Computed values

DFT (PBEsol) predicts that CdMn2ZrO6 (space group R3) (remark: without LO-TO splitting) has a highest phonon wavenumber at q = 0 (without LO–TO splitting) of 596 1/cm.

mBEEF gives A15 V3Pt (space group Pm-3n) a theoretical VBM–CBM gap of 0.00 eV. As measured, it has a band gap of 0 eV (A15, a metal, no gap).

SevenNet-0 (machine-learned potential) predicts that Hf2CSe MAX phase has a C44 of 67.05 GPa, a Poisson's ratio (Voigt–Reuss–Hill average) of 0.287, a longitudinal wave velocity of the polycrystalline aggregate of 4.610 km/s, a shear sound speed (polycrystalline) of 2.518 km/s and a Debye temperature from elastic wave velocities of 332.0 K.

r2SCAN meta-GGA predicts that Cs2OsO2F4 (space group C2/m) has a low-frequency dielectric constant of 7.3.